Simulation summary

tetragonal BaMg₆Zn₂ (112) surface (P4/mmm) by r2SCAN meta-GGA (remark: on (112), next to Ba and Mg) -> Ea(H₂* dissociation, r2SCAN) 0.43 eV, r²SCAN barrier height Eb for dissociative chemisorption of gaseous H₂ 0.37 eV, r2SCAN saddle-point energy for H₂ dissociation 0.37 eV
pseudocubic Si₃P₄ (P4̄3m) by r²SCAN+rVV10 -> total magnetic moment per atom 0.0 μ_B/atom
tetragonal Zr₃S (101) surface (P4₂/n) by r2SCAN meta-GGA -> electron work function 3.3 eV
rhombohedral TiNb₂C₂ (0001) surface (R3̄m), sites: 2 by RPA, on RPBE's structures -> RPA adsorption energy of CO -2.20 eV
cubic MgPt₂Al (221) surface (Fm3̄m) by r2SCAN meta-GGA -> electron work function 4.2 eV
CoIrSb4C6O6F26 (P1) by r²SCAN+rVV10 -> E_form -1.9 eV atom⁻¹
Re3Fe (I4/mmm), (112) surface by r2SCAN meta-GGA -> specific surface energy 2.8 J/m^2
orthorhombic Ca₂LaFe₂GaO₈ (Pmc2₁) by HSE06 hybrid DFT -> total magnetic moment per atom 0.0 μ_B/atom
monoclinic Zr₃PdGa₃ (C2/m) by a learned potential, on slabs that it relaxed and DFT didn't -> weighted surface energy ⟨γ⟩ from the Wulff construction (slabs optimised with an ML potential, not with DFT) 1.929 J/m^2, fractional contribution of the dominant facet family to the Wulff surface area, using MLFF-relaxed rather than DFT-relaxed slabs 19 %, Wulff shape flatness (MLIP-relaxed slabs, no DFT relaxation) 1.04, equilibrium morphology elongation (slabs optimised with an ML potential, not with DFT) 1.04, equilibrium morphology sphericity (slabs optimised by ML potential, not by DFT) 0.96
tetragonal YPt₂Si₂ (P4/nmm) by r2SCAN meta-GGA -> total magnetic moment per atom 0.0 μ_B/atom
Zr35Ti36FeAl36 (R-3m), no spin by r2SCAN meta-GGA -> calculated density 4.97 g/cm3, cohesive energy 4.99 eV atom⁻¹, D(EF) 0.911 per eV per atom
tetragonal magnesium orthogermanate (P4₁22) by r²SCAN+U -> total magnetic moment per atom 0.0 μ_B/atom